Calculated properties

| formula | symmetry | system | method | ⟨d(P–O)⟩ over 3 O neighbors of the defect P [angstrom] |
|---|---|---|---|---|
| HfSiO$_{4}$ (hafnium silicate) | I4$_{1}$/amd, tetragonal | pair made of a substitutional yttrium impurity at the hafnium site and a substitutional phosphorus impurity at the silicon site, charge -2, C1 symmetry | RPBE at r2SCAN's lattice | 1.584 |